DFT results

Within r2SCAN+rVV10 on rescaled r2SCAN geometries, Ar trapped at a vacancy of Sc in Al3Sc (space group Pm-3m) (remark: not checked against measurements; the small cell strains the interstitial, raising its energy) is found to have a base-10 logarithm of the number of vacancies per host atom needed to bind half of the argon atoms at 100 °C of -53.8, a base-10 logarithm of the number of vacancies per host atom needed to bind half of the argon atoms at 400 °C of -29.5 and a base-10 logarithm of the number of vacancies per host atom needed to bind half of the argon atoms at 800 °C of -18.2. Ar bound to the Ru vacancy in ruthenium monoaluminide (RuAl) (space group Pm-3m) was studied in RPBE on rescaled r2SCAN geometries (remark: not checked against measurements; the small cell strains the interstitial, raising its energy), where its base-10 logarithm of the number of vacancies per host atom needed to bind half of the argon atoms at 100 °C equals -77.3, its base-10 logarithm of the number of vacancies per host atom needed to bind half of the argon atoms at 400 °C equals -42.8 and its base-10 logarithm of the number of vacancies per host atom needed to bind half of the argon atoms at 800 °C equals -26.8. Ar at a vacancy trap site in metallic rhodium (Rh) (space group Fm-3m) was studied in r²SCAN (remark: not checked against measurements; the small cell strains the interstitial, raising its energy), where its base-10 logarithm of the number of vacancies per host atom needed to bind half of the argon atoms at 100 °C equals -97.6, its base-10 logarithm of the number of vacancies per host atom needed to bind half of the argon atoms at 400 °C equals -54.4 and its base-10 logarithm of the number of vacancies per host atom needed to bind half of the argon atoms at 800 °C equals -34.4.